Computed values

Compound  Symmetry  Case  Theory  Remark  Result
Ag<sub>3</sub>AsSe<sub>3</sub>  R3c  -  DFT (PBEsol)  -  harmonic average of the effective mass of holes over crystal directions 0.342 mₑ
Zn2PI  P3m1  -  DFT (PBEsol)  -  harmonic average of the effective mass of holes over crystal directions 0.243 mₑ
ScAl<sub>3</sub>O<sub>6</sub>  P-3m1  -  DFT (PBE)  -  harmonic average of the effective mass of holes over crystal directions 0.819 mₑ
AuScSn2O6  Pmm2  at 2.5 GPa  DFT (PBE)  doubtful  harmonic average of the effective mass of holes over crystal directions 2.162 mₑ
Sr<sub>2</sub>HfZrO<sub>6</sub>  I4/m  +0.8% (001) biaxial strain  DFT (PBEsol)  doubtful  harmonic average of the effective mass of holes over crystal directions 2.198 mₑ
BaTiO<sub>2</sub>S  P4/mmm  -  r2SCAN meta-GGA  -  harmonic average of the effective mass of holes over crystal directions 0.620 mₑ
CdSnO<sub>3</sub>  R32  -1.6% (11-20) biaxial strain  DFT (PBE)  doubtful  harmonic average of the effective mass of holes over crystal directions 1.646 mₑ
CaPbPt3O8  R3m  -  DFT (PBEsol)  -  harmonic average of the effective mass of holes over crystal directions 1.462 mₑ
Pb<sub>2</sub>ZrHfO<sub>6</sub>  P4mm  -  DFT (PBE)  -  harmonic average of the effective mass of holes over crystal directions 0.626 mₑ
In<sub>3</sub>AlP<sub>3</sub>As  R3m  -  DFT (PBE)  -  harmonic average of the effective mass of holes over crystal directions 0.160 mₑ
2H-CuInO<sub>2</sub>  P6<sub>3</sub>/mmc  uniaxially strained by +2% along [0001]  AM05  doubtful: the gap is so narrow that the bands may be inverted  harmonic average of the effective mass of holes over crystal directions 2.848 mₑ
W2Mo2SSe7  Cm  -0.75% biaxial strain in the (100) plane  PBE+D3(BJ)  -  harmonic average of the effective mass of holes over crystal directions 0.930 mₑ; strain energy E<sub>s</sub> 1.632 meV per atom; mean biaxial stress (tension positive) -1.808 GPa
Ga2AlN3  P3m1  -  DFT (PBEsol)  -  harmonic average of the effective mass of holes over crystal directions 0.600 mₑ
CaZnO2  R3m  R3m order with 38% unlike pairs  DFT (PBEsol)  doubtful  harmonic average of the effective mass of holes over crystal directions 1.207 mₑ
GeSi<sub>5</sub>  Pmma  -  GLLB-SC  -  harmonic average of the effective mass of holes over crystal directions 0.217 mₑ
Na<sub>3</sub>LiI<sub>4</sub>  R-3m  -  DFT (PBEsol)  -  harmonic average of the effective mass of holes over crystal directions 0.831 mₑ
Ge3Se2O4  C2  -  DFT-LDA  -  harmonic average of the effective mass of holes over crystal directions 1.518 mₑ
Ge<sub>8</sub>SSe<sub>7</sub>  Pm  -1.5% (001) biaxial strain  LAK  -  harmonic average of the effective mass of holes over crystal directions 0.336 mₑ
SnGeSSe  Pmc2<sub>1</sub>  -  DFT-LDA  -  harmonic average of the effective mass of holes over crystal directions 0.307 mₑ
GeCrTe<sub>3</sub>  -  two-dimensional crystal, +3.6% in-plane biaxial strain  DFT (PBE)  -  harmonic average of the effective mass of holes over crystal directions 0.415 mₑ; highest spin moment of any atom 3.111 μ_B; strain energy E<sub>s</sub> 21.55 meV per atom; average in-plane stress (tensile positive) 2.196 N/m
Mo<sub>4</sub>S<sub>5</sub>Se<sub>3</sub>  Cm  -3.6% (100) biaxial strain  mBJ  -  harmonic average of the effective mass of holes over crystal directions 1.091 mₑ
Rb<sub>4</sub>SnO<sub>4</sub>  P-1  uniaxially strained by +3% along [100]  SCAN  -  harmonic average of the effective mass of holes over crystal directions 3.323 mₑ
ScGaO<sub>3</sub>  R3c  -  DFT (PBE)  doubtful  harmonic average of the effective mass of holes over crystal directions 2.012 mₑ
Pb<sub>2</sub>ZrTiO<sub>6</sub>  Pmm2  +2.4% (010) biaxial strain  DFT (PBE)  doubtful  harmonic average of the effective mass of holes over crystal directions 0.600 mₑ